[DFT-HSE06] rock-salt TaC, bismuth substituting for tantalum (Bi_Ta), 1 in 27: DOS near E_F (about ±0.4 eV) = 0.213 states/eV per atom
[OFR2] MnNiZn6 (P4/mmm): DOS near E_F (about ±0.4 eV) = 0.358 states/eV per atom, spin polarization around the Fermi energy = -6.41 %, maximum atom-resolved spin moment = 3.091 μ_B
[DFT-PBEsol] Ni3Cu3Sn2 (Pmmm), gold substituting for copper (Au_Cu) (next to 2 Cu, 6 Ni and 4 Sn), 1 in 12: DOS near E_F (about ±0.4 eV) = 0.535 states/eV per atom
[HSE06+D3(BJ)] RhNi3Se8 (P-3m1), neutral selenium on the nickel site (Se_Ni), 36-atom cell: DOS near E_F (about ±0.4 eV) = 0.234 states/eV per atom